DFT results

| formula | symmetry | case | functional | remark | total magnetic moment per atom [μ_B/atom] |
|---|---|---|---|---|---|
| STeV | P3m1 | - | rVV10 | - | 0.38 |
| AgCd₂Fe | P4/mmm | under biaxial strain of +3% in the (001) plane | r2SCAN meta-GGA | - | 0.71 |
| FeMn₅ | Cmmm | - | DFT (PBEsol) | doubtful | 0.04 |
| Fe₂MnNZn | P4/mmm | under biaxial strain of +1% in the (110) plane | HSE06 hybrid DFT | - | 1.72 |
| L12 Mn₃Pt | Pm3̄m | uniaxial strain ∥ [110]: +1.2% | HSE06 hybrid DFT | - | 3.30 |
| CrMn₂ReTa₂ | C2/m | - | BLYP | - | 0.43 |
| Mo3Ge2Sn | P3m1 | - | mBEEF | - | 0.35 |
| Ag₄CoNi | P4/mmm | at the lattice parameters of CoNiCu₄ | BLYP | - | 0.20 |